DFT results

Formula  Case  Theory  Remark  Result
A-type La2O3  silicon-fluorine pair (Si_La–F_O), charge +2, on the O site with 6 La at 2.73 Å, atom: O with 1 Si at 1.65 Å and 3 La at 2.65 to 2.85 Å, 1.7 Å from the defect  r²SCAN ΔSCF  such values missed their lab check  O 1s XPS chemical shift vs. the equivalent site in the defect-free crystal 1.31 eV; O 1s core-level shift with respect to the site-averaged pristine bulk value 1.44 eV; initial-state contribution to the O 1s core-level shift relative to the same site in the perfect crystal 0.71 eV; ΔEB(O 1s) due to final-state effects (vs. the same site in the pristine host) 0.60 eV
an O vacancy near the interface of amorphous Al2O3 on amorphous In3GaZn2O8  5.2 Å into the amorphous Al2O3 from interface 1  HISS  one site in one model; one charge is only metastable; the defect moves or rebonds away from this site; a lower state of another sort isn't counted; a lower structure may be missing; the same calculation in HSE06 missed its lab check  +2/+1 CTL referenced to the VBM of amorphous In3GaZn2O8 4.93 eV; +2/0 CTL referenced to the VBM of amorphous In3GaZn2O8 4.38 eV